Crystal  Symmetry  Case  Theory  Remark  Result  experimental value
Rh3Ca4  C2/c  -  isotropic Eliashberg theory in r²SCAN  -  superconducting temperature by isotropic Eliashberg theory in r2SCAN, with any correction for spin-orbit coupling 0.1 K  -
skutterudite Ir2Sn3S3  -  -  DFT (r2SCAN)  -  bulk modulus 114 GPa  -
Rh9Y2B6  P6/mmm  -  DFT (r2SCAN)  -  resistivity at 300 K of a square wire 8 nm wide in r2SCAN 27.6 μΩ cm  -
Sn3SrS4  Pm  -  HSEsol  -  theoretical least direct gap 1.03 eV; theoretical band gap with spin-orbit coupling 0.92 eV; density 4.89 g/cm³; energy above competing phases 33 meV/atom  -
BiLa3O6  I2_13  -  hybrid DFT (HSE06)  -  theoretical band gap 3.80 eV  -
Cd3SeS2  Fdd2  -  r²SCAN+rVV10  -  lattice thermal conductivity in its best direction at 300 K by the Boltzmann equation in r2SCAN 4.43 W/(m K)  -
cubic calcium nitride  -  -  a photodiode's simulation (drift-diffusion, with HSE06's gap and AMSET on r²SCAN's bands)  -  photodiode bandwidth 9.07 GHz; bandwidth-efficiency product 9.07 GHz; saturation current density 469.4 A/cm²; quantum efficiency at 355 nm 100 %  -
RuTi5  C2/m  -  DFT (r2SCAN)  -  shear modulus 68 GPa; Young's modulus 176 GPa  -
ordered Mg0.75Zn0.25O  Pm-3m  -  r²SCAN+rVV10  -  volume 9.3 Å³/atom  -
(201) Zr3ScN4 surface  Cmmm  -  DFT (r2SCAN)  -  surface energy 1.57 J/m2  -
CoMgO2  P2_1/m  -  r²SCAN+U  -  gain of a spin spiral over the lowest collinear order 0.0 meV per magnetic atom; twist of the spin spiral 0 ° per nm; angle from collinear of the spiral's nearest spins that turn 0.00 °; share of a twist's cost that competing couplings take away 5 %  -
CuCsO2  Cmcm  -  derived from AMSET without the carriers' screening of phonons (r²SCAN's bands fitted to HSE06's, with spin-orbit coupling), and from the phonons' Boltzmann equation (r²SCAN+U)  -  peak figure of merit with holes at 300 K for the calculated lattice 0.0124  -
Al2Mn3Ge  C2/m  -  DFT (r2SCAN)  -  energy of formation -0.25 eV/atom  -
Hf3GeN  Cmcm  -  DFT (r2SCAN)  -  net moment 0.00 μB/atom  -
(101) CuAg2AsSe4 surface  I-4  -  DFT (r2SCAN)  -  surface energy 0.26 J/m2  -
Ca2YSe3  P-3m1  (10-12) surface  DFT (r2SCAN)  -  work function 2.32 eV  -
Nb5Si3B  P6_3/mcm  -  DFT (r2SCAN)  -  share of the positive part of the expansion at 300 K that modes with a negative Grüneisen parameter cancel, by r2SCAN 0.00 %; mean linear thermal expansion at 300 K in the full quasi-harmonic approximation by r2SCAN 6.6 10⁻⁶/K; thermal stress on silicon for each kelvin (from the expansion by r2SCAN) 1.67 MPa/K  -
ScBiS3  R3c  -  Boltzmann equation in r²SCAN+rVV10  -  share of the lattice thermal conductivity that is tunnelling between modes in r2SCAN with dispersion forces at 300 K 13.9 %; ratio of the best direction's lattice thermal conductivity to the worst's at 300 K by the Boltzmann equation in r2SCAN 1.24; lattice thermal conductivity in its worst direction at 300 K by the Boltzmann equation in r2SCAN 2.40 W/(m K); mean width of the phonons, as a share of their frequency, in r2SCAN with dispersion forces at 300 K 3.4 %; mean lattice thermal conductivity at 300 K by the Boltzmann equation in r2SCAN 2.59 W/(m K)  -
V5TlSe8  Cm  -  hybrid DFT (HSE06)  -  theoretical band gap 0.83 eV  -
Zn3Zr3N  Fd-3m  -  DFT (r2SCAN)  -  mean ε2 of the transitions between bands from 800 to 2500 nm 40.4; mean absorption of a small sphere in water from 700 to 1350 nm 5.8 μm² per μm³; mean absorption of a small sphere in water from 400 to 700 nm 16.1 μm² per μm³  -
chiolite-type V3K5F14  -  -  r²SCAN+U  the magnetic order is undecided  net moment 0.00 μB/atom  saturation moment per atom 0.0977 μB (chiolite type, single crystal, 0 K, bulk magnetization)
RhBr3 (rhodium(III) bromide)  P6_3/mcm  -  r²SCAN+U+rVV10  -  net moment 0.00 μB/atom  -
Zr7Te  Fm-3m  -  the Boltzmann equation for a metal (on r²SCAN's electron-phonon coupling, with PBEsol's spin-orbit correction)  -  mean free path of electrons at 300 K in r2SCAN, with any correction for spin-orbit coupling 2.4 nm; phonon-limited resistivity at 300 K in r2SCAN, with any correction for spin-orbit coupling 45.58 μΩ cm; resistivity at 300 K of a square wire 8 nm wide in r2SCAN, with any correction for spin-orbit coupling 57.3 μΩ cm; Drude lifetime of the electrons at 300 K in r2SCAN, with any correction for spin-orbit coupling 4.7 fs; ratio of the highest to the lowest resistivity by direction in r2SCAN, with any correction for spin-orbit coupling 1.00; phonon-limited resistivity at 300 K along the best direction in r2SCAN, with any correction for spin-orbit coupling 45.58 μΩ cm  -
Al4Ga2O9  P-3c1  -  hybrid DFT (HSE06)  -  lattice thermal conductivity in its best direction at 300 K by the Boltzmann equation in HSE06 17.19 W/(m K)  -
Zn4P6S18  C2/m  -  hybrid DFT (HSE06)  -  theoretical band gap 2.77 eV  -
Zn3Rb2O4  C2/c  -  DFT (r2SCAN)  without LO-TO splitting  top optical phonon 615 cm-1  -
La2OSe2  P21/c  -  r²SCAN+rVV10  -  energy of formation -2.90 eV/atom  -
CrScC2  P6_3/mmc  -  DFT (r2SCAN)  -  largest atomic moment 1.20 μB; magnetisation 0.00 T; size of the spin polarisation at Fermi level 0.00 %; lead of parallel spins over the best other order -71 meV per magnetic atom  -
AgBiP2S6  P-1  -  r²SCAN+rVV10  -  density 4.33 g/cm³; energy above competing phases -11 meV/atom; cohesive energy 3.48 eV/atom  -
Sc3ZrO  P4/mmm  -  r²SCAN, with independent particles  -  film's extinction coefficient k at 193 nm 1.51; film's refractive index n at 193 nm 1.13  -
BeZn3S4  R3m  -  DFT (r2SCAN)  -  bulk modulus 82 GPa  -
Cd5Li2O5  C2/m  -  DFT (r2SCAN)  without scattering by electrons; metallic, and in good metals electrons carry most of the heat; the lattice part leaves out scattering by electrons, so may be too high  lattice thermal conductivity along a at 300 K by the Boltzmann equation in r2SCAN 3.21 W/(m K); lattice thermal conductivity along b at 300 K by the Boltzmann equation in r2SCAN 3.92 W/(m K); lattice thermal conductivity along c at 300 K by the Boltzmann equation in r2SCAN 1.70 W/(m K); mean lattice thermal conductivity with one isotope of each element at 300 K by the Boltzmann equation in r2SCAN 2.96 W/(m K); lattice thermal conductivity in its best direction at 300 K by the Boltzmann equation in r2SCAN 3.92 W/(m K)  -